Calculated properties

Q: What does HSE06 (partly with r2SCAN force constants) + T-matrix give for iridium on the zinc site (Ir_Zn) in indium gallium zinc oxide (R3m) (ordered cell, defect charge +3) (remark: not checked against measurements; the defect's scattering is probably a little low; a charged defect's resonance can depend on the cell's size; the real, disordered material conducts heat much less well)?
A: The minimum resonant phonon-scattering frequency, sharp or broad, from the phase shifts δ(ω) is 2.4 THz.

Task: estimate the HSE06 hybrid DFT result for the complex formed by barium on the hafnium site and a copper interstitial defect (Ba_Hf–Cu_i) in m-hafnia (charge +1, spin 1, about C1 symmetry, nucleus: O with 1 Cu at 1.93 Å and 3 Hf at 2.11 to 2.22 Å, 1.93 Å from the atom with the most spin).
Answer: a_iso(¹⁷O) -19.9 MHz, A_dip(¹⁷O) (A∥ = A_iso + 2A_dip) -8.27 MHz, ¹⁷O quadrupole coupling constant -3.24 MHz, asymmetry of the EFG tensor 0.83, Voronoi spin population of the atom 0.091 electrons and s-orbital spin population in the atom's PAW sphere 0.005 electrons

Task: estimate the r2SCAN+rVV10//rev-vdW-DF2 result for the bond scission of adsorbed CH3CHCH2 that gives CH2CHCH2* and H* on iridium (100) (remark: the same calculation in rev-vdW-DF2 missed its lab check).
Answer: intrinsic activation energy of the surface step, from the adsorbed reactant 0.26 eV and saddle-point energy with respect to the gaseous reactant -1.69 eV

Task: estimate the PBEsol ΔSCF on r2SCAN+rVV10 geometries result for an N atom (bonded to N, and to 2 Cu of the surface) of intact adsorbed N2O on adsorbate-free Cu(100) (surface concentration Γ = 0.99 nm⁻²) (remark: not checked against measurements; at best metastable, as a reacted form is lower).
Answer: N 1s XPS BE shift (ref. N bonded to N in N2O gas, adsorbate-free surface WF added) -6.26 eV

Task: estimate the HSE06 hybrid DFT result for cobalt on the gallium site (Co_Ga) in β-gallium(III) oxide (Ga site surrounded by 6 O atoms averaging 2.00 Å away, m_tot(q = +1) = 1 μB, m_tot(q = 0) = 0 μB) (remark: the spin is unsure; the host also self-traps holes; such barriers missed their lab check, and real ones can be far lower).
Answer: classical barrier for hole capture at charge state 0 (configuration-coordinate diagram) 0.03 eV and hole capture barrier from Marcus theory (initial charge state 0) 0.02 eV

Q: What does rev-vdW-DF2 give for an ordered monolayer of the carboxylic acid C8H8O2 (R-COOH → RCOO* + ½ H2, R = benzyl) on bare Au(111) substrate (3.43 molecules/nm², 1 per cell) (remark: this kind of calculation missed its lab check; such changes were mostly too negative; without the herringbone reconstruction)?
A: The ΔΦ is -0.67 eV.

Task: estimate the ωB97X-D3(BJ) result for the reaction of Pt(acac)2 with SiH2Cl2 in the gas phase to give PtH(acac) and SiHCl2OC(CH3)(CHC(CH3)(O)) (acac: acetylacetonate).
Answer: ΔrS(298 K, 1 bar) 54.8 J/(mol K) and ZPE correction to ΔH_rxn -5.3 kJ mol⁻¹

Task: estimate the transition-state theory on r2SCAN+rVV10 result for the reaction Si-O + CH3OH → Si-OCH3 + H-O of one molecule with one Si-O bond in a-HfSiO4 (at a representative 1.66 Å Si–O bond, with the attacked Si coordinated by 4 O, and the leaving O by 1 Si and 2 Hf at 100° and 101° to that bond) (remark: not checked against measurements; a learned potential made the glass; other bonds change too; the highest of 2 saddles; includes the molecule's move from another atom, where it may react more easily; a higher saddle may lie on the way; no tunnelling or back reaction).
Answer: log10(A/s⁻¹) at 25 °C (ZPE term included in A) 14.5, log10(A/s⁻¹) at 400 °C (ZPE term included in A) 13.6 and log10(A/s⁻¹) at 900 °C (ZPE term included in A) 13.3

Q: What does r2SCAN meta-GGA give for an O atom (bonded to 3 In and 1 Zn; 3.72 Å from the defect) at an O vacancy (charge +2; the missing O was bonded to 3 In and 1 Zn; nearest metals Zn at 2.1 Å, In at 2.4 Å, In at 2.5 Å, In at 3.0 Å and Zn at 3.7 Å) in indium zinc oxide (amorphous, 2 In per 1 Zn) (remark: not checked against measurements; a learned potential made the glass; includes a lasting rearrangement of the glass; without the cell's charged background, about 0.2 eV higher per unit of positive charge; with the core hole its sign may differ)?
A: The initial-state oxygen 1s core-electron binding energy minus its mean value in the film without defects is 0.28 eV and the O 1s binding energy shift in the initial-state approximation, relative to the same atom without the defect is -0.44 eV.

Task: estimate the r2SCAN meta-GGA result for a Ga atom (neighbours O at 1.84 and 1.92 Å; H at 1.63 Å; nearest metal In at 2.88 Å; 1.63 Å from the defect) with the most spin in its sphere at an O vacancy holding one H (charge 0; as H on metal; the missing O was bonded to 3 In and 1 Ga; nearest metals Ga at 1.7 Å, In at 2.2 Å, In at 2.7 Å, In at 2.8 Å and Ga at 3.5 Å) in indium gallium oxide (amorphous, 1 In per 1 Ga) (remark: a learned potential made the glass; this form is never the stable one in HSE06).
Answer: s-orbital spin population in the atom's PAW sphere 0.110 electrons, spin-up minus spin-down p occupancy of the atom's PAW sphere 0.118 electrons and d spin density integrated over the atom's PAW sphere 0.007 electrons

Q: What does HSE06 on r2SCAN+rVV10 geometries give for polar orthorhombic (Pca21) Hf0.5Zr0.5O2 with Al on 12.5% of the cation sites and W on 6.25% of the cation sites (stress-free, one quasi-random Hf13Zr13Al4W2O64 cell, uniform polarization reversal through the tetragonal structure) (remark: not checked against measurements; the tetragonal structure is distorted; the reversed state isn't stable)?
A: The barrier for reaching the tetragonal structure is 4.8 meV per formula unit.

Task: estimate the DFT-LDA result for antipolar orthorhombic (Pbca) Hf0.5Zr0.5O2 with Sc on 12.5% of the cation sites and compensating vacancies on 3.12% of the O sites (clamped to the polar phase's (001) plane at -2% biaxial strain, in its own lowest orientation, one quasi-random Hf14Zr14Sc4O62 cell) (remark: not checked against measurements; the polar phase is strongly distorted).
Answer: ΔE relative to the polar Pca2_1 film -36.4 meV per formula unit

Q: What does r2SCAN+rVV10 give for Janus monolayer NbOFCl of NbOI2 type with F on top and Cl on the bottom (coherent polarization switching at fixed lattice, s = path length over all atoms) (remark: not checked against measurements)?
A: The E(s) − E(0) at s = 0.05 Å is 1.7 meV per 8-atom cell, the E(s) − E(0) at s = 0.11 Å is 6.0 meV per 8-atom cell, the E(s) − E(0) at s = 0.15 Å is 4.0 meV per 8-atom cell, the E(s) − E(0) at s = 0.18 Å is 1.5 meV per 8-atom cell and the E(s) − E(0) at s = 0.21 Å is 0.9 meV per 8-atom cell.

Q: What does r2SCAN+rVV10//rev-vdW-DF2 give for CH3N(CH2)CH3 adsorbed on Al-terminated D023-ZrAl3(110) (remark: the same calculation in rev-vdW-DF2 missed its lab check)?
A: The E_form (ref. CH4(g), NH3(g), H2(g)) is 1.83 eV.

Task: estimate the PBE0-D3(BJ)//ωB97X-D3(BJ) result for the gas-phase ion-pair formation e⁻ + Zr(NH2)(NMe2) → Zr(NH2)⁻ + NMe2⁺ (rearranged) + e⁻ (remark: not checked against measurements; a ground state's spin is unsure).
Answer: 0 K thermochemical threshold energy 9.14 eV

Task: estimate the r2SCAN+rVV10 result for Fe_Ti–V_O at the 180° (110) DW in t-PbTiO3 (a = a(SrTiO3), b = b(SrTiO3), q = +1, (0.5, 0.5, 0.5) + (0.5, 0.5, 0) in non-polar parent-cell units, 91 Å² of wall per defect) (remark: not checked against measurements).
Answer: total barrier to moving the same area of domain wall with no defect present 0.339 eV